GaSb doped to 10^20.28 cm⁻³ with zinc, grown at 700 °C in 10^−0.5 bar of hydrogen with the anion chemical potential a fraction 0.85 of the way from the anion-poor to the anion-rich limit, and subsequently annealed at 550 °C
functional: VASP (PBEsol with hybrid band edges)
base-10 logarithm of the hole concentration per cm³: 20.28
decimal logarithm of the compensation charge density in cm⁻³: 18.06
solid solubility as log10(atoms/cm³): 20.46
supersaturation in energy terms: -0.115 eV

10^20.65 cm⁻³ Nb-doped WS2 from growth at 1100 °C and anion share 0.8
functional: our DFT code (r2SCAN)
base-10 logarithm of the hole concentration per cm³: 20.65
acceptor depth: 0.110 eV
solid solubility as log10(atoms/cm³): 20.87
supersaturation in energy terms: -0.171 eV